Calculated properties

compound & space group & method & remark & density [g/cm³] & experimental value \\
\hline
CaCo$_{2}$O$_{2}$(PO$_{4}$)$_{2}$ & Fddd, no. 70 & r2SCAN+U & - & 3.97 & - \\
In$_{2}$WO$_{4}$ & P$\bar{3}$m1, no. 164 & r2SCAN+U & - & 5.86 & - \\
LaPt$_{4}$Bi & F$\bar{4}$3m, no. 216 & r2SCAN meta-GGA & - & 16 & - \\
La$_{7}$Co$_{2}$Zn$_{2}$ & Cmmm, no. 65 & r2SCAN meta-GGA & - & 6.37 & - \\
FrPaBr$_{6}$ & R$\bar{3}$m, no. 166 & r2SCAN+rVV10 & elastically unstable & 4.72 & - \\
Rb$_{5}$Tl$_{3}$O & Cmcm, no. 63 & r2SCAN meta-GGA & - & 5.15 & - \\
Y$_{2}$Zn$_{3}$Al & Fmmm, no. 69 & r2SCAN meta-GGA & - & 5.45 & - \\
C2H2BNF4 & P21 & r2SCAN+rVV10 & elastically unstable & 1.99 & - \\
Y$_{6}$FeBi$_{2}$ & P$\bar{6}$2m, no. 189 & r2SCAN+rVV10 & - & 6.61 & - \\
RbReO$_{3}$S & P2$_{1}$/c, no. 14 & r2SCAN meta-GGA & - & 4.46 & - \\
Sr$_{2}$MnCrN$_{4}$ & Pmmn, no. 59 & r2SCAN meta-GGA & elastically unstable & 4.78 & - \\
CuGaO2 & Pna21 & r2SCAN meta-GGA & - & 5.76 & CuGaO2 (R-3m): density = 6.034 g/cm³ (X-ray) \\
Y$_{2}$Ir$_{4}$InSn$_{3}$ & P$\bar{4}$m2, no. 115 & r2SCAN meta-GGA & - & 11.2 & - \\
CaIrF6 & Fm-3m & r2SCAN meta-GGA & - & 3.94 & - \\
SnMo(PO$_{4}$)$_{2}$ & C2/m, no. 12 & r2SCAN+U & - & 4.21 & - \\
Nb$_{2}$Zn$_{2}$Al & Cmmm, no. 65 & r2SCAN meta-GGA & elastically unstable & 7.21 & - \\
Ga2Sn & I4/mmm & r2SCAN meta-GGA & elastically unstable & 6.75 & - \\
AgSbSe2F6 & C2/c & r2SCAN meta-GGA & - & 4.57 & - \\
Hf$_{6}$Co$_{7}$Ga$_{16}$ & Fm$\bar{3}$m, no. 225 & r2SCAN meta-GGA & - & 10.2 & - \\
CaLaTi$_{2}$O$_{6}$ & P2, no. 3 & r2SCAN+U & - & 5.17 & - \\
UTeSe & Pnma, no. 62 & r2SCAN+rVV10 & - & 9.36 & - \\
CaAg$_{2}$Au$_{4}$Sn & R$\bar{3}$m, no. 166 & r2SCAN meta-GGA & elastically unstable & 12.3 & - \\
Sn$_{2}$WF$_{8}$ & C2/m, no. 12 & r2SCAN+U+rVV10 & - & 5.26 & - \\
FeCuAl & P4/nmm, no. 129 & r2SCAN meta-GGA & - & 6.57 & - \\
plutonium phosphide & Fm$\bar{3}$m, no. 225 & r2SCAN meta-GGA & - & 9.74 & density = 9.85 g/cm³ (fcc) \\
Pd$_{3}$AgZn$_{4}$ & Pmmm, no. 47 & r2SCAN meta-GGA & - & 10 & - \\
Ba$_{6}$CaMg & I4/mmm, no. 139 & r2SCAN meta-GGA & - & 3.20 & - \\
germanium(II) oxide & Imm2, no. 44 & r2SCAN+rVV10 & elastically unstable & 3.71 & - \\
Sr2Si3 & Cmcm & r2SCAN meta-GGA & - & 3.50 & Sr2Si3 (phase not stated): density = 3.197 g/cm³ (X-ray) \\
Y2Pt6B & Fm-3m & r2SCAN meta-GGA & elastically unstable & 15.3 & - \\
UFe6Ga6 & Immm, #71 & r2SCAN meta-GGA & - & 8.84 & - \\
Ge2SiF8 & C2/m & r2SCAN+rVV10 & - & 3.39 & - \\